The reaction N-H* + MoCl5 → N-MoCl4* + HCl at a full inhibitor layer of 2,2,6,6-tetramethyl-3,5-heptanedione (enol) (bound by Hthd + NH2* → C11H19O2* + NH3; 1.7 per nm²), less one molecule per cell, on amorphous Si₃N₄ surface with 4.3 NH₂ nm⁻² and 4.3 NH nm⁻² (supercell area 1.16 nm², p_gas = 10 Pa) was studied in transition-state theory on optB88-vdW//r2SCAN+rVV10 (remark: not checked against measurements; an unconfirmed saddle; its edge-sharing tetrahedra may be unusually reactive; one patch of a glass that a learned potential made; the reference layer relaxed to a lower form; the slab has a lower form; with estimated vibrations), where its log10 of the reverse rate constant in s⁻¹ at 400 °C equals 10.3 and its base-10 logarithm of the reactive sticking coefficient, 400 °C equals 0.0.
Within DFT (r2SCAN), the recoil ejection of Cl from the surface of H-terminated Si(111) (one H per surface Si) after addition of 5.2 HCl per nm² (primary knock-on atom Cl in the topmost position, 1 Cl–Si bond to the slab, directed along the normal toward vacuum, 1.15 nm² cell, 0 K) is found to have a bond length d_Cl–Si to the substrate before the impulse of 2.04 Å and a net Bader charge of the kicked chlorine atom prior to recoil of -0.73 e.
the reaction AlCl* → Al* + Cl* on Al/Ni-terminated NiAl(110) precovered with 10.7 O per nm² (supercell area of 0.94 nm²) was studied in r2SCAN+rVV10//rev-vdW-DF2 (remark: the same calculation in rev-vdW-DF2 missed its lab check on clean surfaces' barriers; the surface itself rearranges; only an estimate, as no saddle converged), where its intrinsic activation energy of the surface step, from the adsorbed reactant equals 1.49 eV and its E_a,rev (from separately adsorbed products) equals 0.22 eV.
An In atom (bonded to 5 O; 3.09 Å from the defect) at interstitial H (charge -1; as H on metal; nearest metals In at 1.7 Å, In at 2.1 Å, In at 3.1 Å, Ga at 3.2 Å and Ga at 3.4 Å) in amorphous oxide with a metal composition of In:Ga:Zn = 4:1:1 was studied in LAK on r2SCAN geometries (remark: such values missed their lab check, which had only other elements; a learned potential made the glass; usually not the lowest form at this charge), where its quadrupole coupling constant C_Q of ¹¹⁵In equals 221 MHz.
Within DD-PBE0 on HSE06 geometries, Al on Zr's site in HfZrO4 in Pc (polar orthorhombic phase, Hf and Zr in alternate (001) planes, charge 0, spin 1/2, about C1 symmetry, nucleus: O with 1 Al at 1.97 Å, 1 Hf at 2.35 Å and 1 Zr at 2.47 Å, with the most spin) (remark: a lower, rearranged state exists) is found to have a Fermi contact hyperfine coupling a_iso of ¹⁷O of -46.2 MHz, a ¹⁷O dipolar hyperfine coupling T (A∥ = a_iso + 2T) of -121 MHz, a ¹⁷O quadrupole coupling constant of -13.0 MHz and a site spin magnetisation (Voronoi-cell integration) of 0.802 electrons.
Ethanol adsorbed on clean Cu(111) surface (surface cell area 0.88 nm²) was studied in transition-state theory on rev-vdW-DF2//r2SCAN+rVV10 (remark: this method missed its lab check on desorption), where its Arrhenius activation energy of molecular desorption at 250 °C equals 0.37 eV, its common logarithm of k_des in s⁻¹ for the molecularly adsorbed species leaving intact at 150 °C equals 11.5, its common logarithm of k_des in s⁻¹ for the molecularly adsorbed species leaving intact at 250 °C equals 12.3 and its common logarithm of k_des in s⁻¹ for the molecularly adsorbed species leaving intact at 350 °C equals 12.9.
Within HSE06 on r2SCAN geometries, an O atom (bonded to 1 In and 2 Ga at 1.86 to 2.13 Å) in amorphous InGaZnO4 of low density (4.75 g/cm³) (defect-free, quenched sample 3) (remark: such values missed their lab check; a learned potential made the glass) is found to have a nuclear quadrupole coupling constant C_Q of ¹⁷O of 6.18 MHz.
Within one-shot HSE06 on r2SCAN+rVV10 orbitals and geometries, a substrate-free film with 12 layers of cations cut parallel to (010) from a theta-phase Al₂O₃ crystal (C2/m) (Miller indices referred to a 11.8 × 2.9 × 5.6 Å cell, clean surface) (remark: not checked against measurements; the k-mesh can miss a band edge) is found to have an ionization energy of the surface with the higher vacuum level of 7.62 eV, an E_vac − E_VBM at the surface with the lower E_vac of 7.49 eV, an electron affinity E_ea of the termination with the higher vacuum energy of 3.10 eV, an EA (lower-vacuum-level face) of 2.96 eV and a computed bandgap (counting any surface states) of 4.52 eV.
The etch step (*O)3SiH + HF(g) → (*O)2SiHF + *OH (HF breaking the Si-O back bond) on α-cristobalite SiO2(101) with 4.9 Si-H per nm² (cell area 1.63 nm²) was studied in r2SCAN+rVV10 (remark: not checked against measurements), where its initial-state adsorption energy E_ad (negative for binding) equals -0.35 eV, its E_rxn (product minus isolated reactants) equals 0.02 eV and its ΔE_rxn (separated reactants → product, best site found) equals -0.42 eV.
SiH₂SiH₂(ads) → 2 SiH₂(ads) on TaSi₂(101̄2) with Si termination was studied in harmonic transition-state theory on r2SCAN+rVV10//rev-vdW-DF2 (remark: the same calculation in rev-vdW-DF2 missed its lab check on barriers; an adsorbate has partly split), where its decadic logarithm of the forward rate coefficient in s⁻¹ at 200 °C equals 10.3, its decadic logarithm of the forward rate coefficient in s⁻¹ at 300 °C equals 10.6 and its decadic logarithm of the forward rate coefficient in s⁻¹ at 400 °C equals 10.9.
Within r2SCAN+rVV10, one Ag atom on free-standing pristine graphene, at 4% biaxial tension (remark: not checked against measurements) is found to have a permeation barrier across the sheet, referenced to the landing site of 9.80 eV.
Within ωB97X-D3(BJ), gaseous TiF(NH3)⁻ (triplet, anion of: amminefluorotitanium) is found to have a charge on the Ti atom from Hirshfeld population analysis (HPA) of -0.46 e, a charge on the F atom from Hirshfeld population analysis (HPA) of -0.39 e, a Hirshfeld charge of the ammine ligand of -0.15 e, a net Hirshfeld spin population at the Ti site of 2.19, a net Hirshfeld spin population at the F site of 0.02 and a NH3 Hirshfeld spin population of -0.21.
Within ωB97X-D3(BJ), the gas-phase reaction HfI4 + Si(NH2)(OSiH3)3 → Hf(NHSi(OSiH3)3)I3 + HI (second reactant: a molecular model of an amino group on oxide; surface modeled: silicon oxynitride) (remark: the pair has a much lower bound form, so the molecule may stay on the site instead; the new group bends back onto the metal, which a surface may not allow) is found to have a ΔS_r(T = 298 K, P = 1 bar) of -55.4 J/(mol K) and a zero-point vibrational energy contribution to the heat of reaction of -11.1 kJ/mol.
the reaction Mo(C6H6)(CO)3(g) + 3 N2O(g) → Mo(s) + C6H6(g) + 3 CO2(g) + 3 N2(g) was studied in ωB97M-V with measured sublimation enthalpies (remark: this method missed its lab check), where its reaction enthalpy ΔH at T = 298 K equals -11.21 eV.
Within RPBE, the W adatom on bcc W(310) (ideal cut) (remark: not checked against measurements) is found to have an E^f with respect to bulk of 0.25 eV.
gaseous SiCl3I was studied in PBE0-D3(BJ), where its molecular dipole moment equals 0.46 D, its HOMO energy, E_HOMO equals -8.27 eV, its computed HOMO-LUMO separation equals 6.70 eV, its ZPVE equals 17.1 kJ/mol, its standard molar entropy S°_m(298 K) equals 363 J/(mol K) and its harmonic wavenumber of the most intense infrared absorption equals 607 cm⁻¹.